Computed values

GGA-PBEsol gives a (22-1) slab of Na4Pd2O (C2/c) a surface energy per unit area of 0.46 J m-2.
r²SCAN predicts that a (213) slab of Ba4GaAl5WO16 (I-4m2) (remark: perhaps lowered by a distortion) has a surface energy per unit area of 1.19 J m-2.
r²SCAN gives the (100) surface of Rb3ReO5 (P212121) a surface energy per unit area of 0.23 J m-2.
r²SCAN gives a (010) slab of ordered Ge0.5Si0.5O2 (Cmmm) a surface energy per unit area of 1.38 J m-2.
r2SCAN+U+rVV10 predicts that a (11-1) slab of AlWO4 (C2/m) has a surface energy per unit area of 1.89 J m-2.
r²SCAN predicts that a (11-20) slab of Zr6RuSi2 (P-62m) has a surface energy per unit area of 1.78 J m-2.
r²SCAN gives a (0001) slab of Ca3Mg2O2N2 (R-3m) a surface energy per unit area of 0.88 J m-2.
GGA-PBEsol gives the (021) surface of Pd2Cu2H3 (Cmmm) a surface energy per unit area of 0.74 J m-2.
r2SCAN+rVV10 predicts that a (101) slab of Ta3SeS8 (P21/m) (remark: perhaps lowered by a distortion) has a surface energy per unit area of 0.35 J m-2.
r²SCAN predicts that a (110) slab of LuRh2In (Fm-3m) has a surface energy per unit area of 1.52 J m-2.
r²SCAN gives the (11-22) surface of Pd3CuZn5 (P-31m) a surface energy per unit area of 1.25 J m-2.
r²SCAN gives a (112) slab of GaGeAs (P41212) a surface energy per unit area of 0.78 J m-2.